Compound; Symmetry; System; Theory; Remark; Result
(010) monoclinic Sr2BiIrO6 surface; P21/c, #14; O termination above O and Sr; DFT-r2SCAN; -; moment within spheres of topmost atoms (Ir) 0.69 μB
(120) orthorhombic SrCu3O4 surface; Cmmm, #65; SrCu3O4 termination above SrCu3O4; DFT-r2SCAN; -; moment within spheres of topmost atoms (Cu) 0.49 μB
TiCrAs2; P-3m1; (10-10) surface, ending in As over Cr; DFT-r2SCAN; -; moment within spheres of topmost atoms (Cr) 3.22 μB
BaNi2V2O8; R-3; (0001) surface, ending in half a plane of Ba over O; r²SCAN+U; -; moment within spheres of topmost atoms (Ni) 1.67 μB
Ba2MnO3; C2/c; (001) surface, ending in O over Ba; r²SCAN+U; -; moment within spheres of topmost atoms (Mn) 3.84 μB
Ca2MnO4; I41/acd; (101) surface, ending in O over CaO and Mn; r²SCAN+U; -; moment within spheres of topmost atoms (Mn) 2.40 μB
(110) monoclinic KNiGa2(PO4)3·2H2O surface; C2/c, #15; O termination above H, a half layer of O and P; r²SCAN+U; -; moment within spheres of topmost atoms (Ni) 1.68 μB
(001) triclinic Dy2Co(SO4)2(TeO3)2 surface; P-1, #2; a half layer of Co termination above O; r²SCAN+U; 4f moments left out; moment within spheres of topmost atoms (Co) 2.40 μB
(11-20) rhombohedral Sr3CaRhO6 surface; R-3c, #167; 2 Sr termination above 2 O; DFT-r2SCAN; -; moment within spheres of topmost atoms (Rh) 0.52 μB
(01-12) rhombohedral MgCrF6 surface; R-3, #148; F termination above 2 F; r²SCAN+U; -; moment within spheres of topmost atoms (Cr) 1.57 μB
(11-20) rhombohedral EuBN2 surface; R-3c, #167; N termination above 2 Eu; DFT-r2SCAN; -; moment within spheres of topmost atoms (Eu) 6.30 μB
Ca3Cu2O5; Immm; (011) surface, ending in half a plane of O over Cu, O and Ca; DFT-r2SCAN; -; moment within spheres of topmost atoms (Cu) 0.39 μB
(100) orthorhombic Cu2MgO3 surface; Pmmn, #59; Cu2MgO3 termination above Cu2MgO3; DFT-r2SCAN; -; moment within spheres of topmost atoms (Cu) 0.49 μB
(100) tetragonal Ti5Se4 surface; I4/m, #87; Se termination above Ti; DFT-r2SCAN; -; moment within spheres of topmost atoms (Ti) 1.04 μB
monoclinic cesium hexachlorotungstate(V); C2/c, #15; (10-1) surface, Cl termination above Cl and Cl; r²SCAN+U+rVV10; -; moment within spheres of topmost atoms (W) 0.63 μB
(101) tetragonal CoIr3 surface; I4/mmm, #139; a half layer of Co termination above Ir; DFT-r2SCAN; -; moment within spheres of topmost atoms (Co) 2.20 μB
(111) cubic Cr3Co surface; Pm-3n, #223; a half layer of Cr termination above Co; DFT-r2SCAN; -; "moment within spheres of topmost atoms (Cr) 3.39 μB; moment within spheres of topmost atoms (Co) 1.51 μB"
(001) monoclinic copper chromium selenophosphate surface; C2, #5; 3 Se termination above P; r²SCAN+rVV10; -; moment within spheres of topmost atoms (Cr) 2.92 μB
(001) monoclinic YRuO4 surface; P21/c, #14; RuO termination above O; DFT-r2SCAN; -; moment within spheres of topmost atoms (Ru) 0.37 μB
(10-12) hexagonal Sc2Fe3Si surface; P63/mmc, #194; Sc termination above 2 Fe, Sc and Fe; DFT-r2SCAN; -; moment within spheres of topmost atoms (Fe) 2.71 μB
Ba3Sc2Cr2As2O5; I4/mmm; (103) surface, ending in half a plane of Ba over As; DFT-r2SCAN; -; moment within spheres of topmost atoms (Cr) 3.05 μB
(103) tetragonal SmMnSi surface; P4/nmm, #129; Si termination above Sm, Mn and Si; DFT-r2SCAN; 4f moments left out; moment within spheres of topmost atoms (Mn) 3.66 μB
(10-11) hcp nickel surface; -; Ni termination above Ni; DFT-r2SCAN; -; moment within spheres of topmost atoms (Ni) 0.91 μB
CrRhSnO6; P42nm; (100) surface, ending in 3 O over CrRhSn; DFT-r2SCAN; -; "moment within spheres of topmost atoms (Cr) 0.99 μB; moment within spheres of topmost atoms (Rh) 0.39 μB"
(110) tetragonal copper iron selenide surface; P-42m, #111; a half layer of FeSe termination above CuSe; DFT-r2SCAN; -; moment within spheres of topmost atoms (Fe) 3.39 μB
(101) tetragonal U4Al7Si5 surface; I4/mmm, #139; a half layer of Al2Si2 termination above U2Al; DFT-r2SCAN; -; moment within spheres of topmost atoms (U) 2.40 μB
(101) tetragonal CoIr4 surface; I4/m, #87; a half layer of Co termination above Ir; DFT-r2SCAN; -; moment within spheres of topmost atoms (Co) 2.17 μB
(0001) trigonal Mn4B2S6O25 surface; P-3, #147; Mn termination above 3 O; r²SCAN+U; -; moment within spheres of topmost atoms (Mn) 4.01 μB
LaFeRhGe2; I-4m2; (001) surface, ending in half a plane of La over Ge; DFT-r2SCAN; -; moment within spheres of topmost atoms (Fe) 2.62 μB
(001) orthorhombic SrGd2O4 surface; Pnma, #62; O termination above O and Sr; DFT-r2SCAN; -; moment within spheres of topmost atoms (Gd) 6.81 μB
(100) full-Heusler Fe2TiSn surface; -; a half layer of Fe termination above TiSn; DFT-r2SCAN; -; moment within spheres of topmost atoms (Fe) 2.92 μB
(10-10) hexagonal MnPd5 surface; P-62m, #189; 2 Pd termination above MnPd; DFT-r2SCAN; -; moment within spheres of topmost atoms (Mn) 4.23 μB